Simulation summary

Formula; System; Theory; Remark; Core-level Ti 2p3/2 binding-energy shift (relative to the substrate's own line) [eV]
bare C54-TiSi2(001); "surface Ti atom (bonded to 6 Si, and to O and N of the adsorbate; 0.1 Å above the adsorbate-free surface's top heavy atom) beside intact adsorbed NO, coverage 0.64 per nm²"; PBEsol ΔSCF on r2SCAN+rVV10 geometries; "its lab check passed, but had no case like this; the thin slab distorts; the surface is metastable, as it has a lower form; at best metastable, as a reacted form is lower"; 0.78